| formula | case | method | remark | smallest bond length d(Hf–O) [Å] | maximum Hf–O bond length [Å] | substrate–adsorbate bond distance d(Hf–N) [Å] |
|---|---|---|---|---|---|---|
| amorphous HfO2 with 6.7 OH groups/nm² | surface Hf atom (bonded to 6 O, and to N of the adsorbate; 3.2 Å below the adsorbate-free surface's top heavy atom) beside intact adsorbed SiMe3(NMe2), θ = 0.84 nm⁻² | r2SCAN+rVV10 | one small patch, and a learned potential made the glass | 2.02 | 2.29 | 2.67 |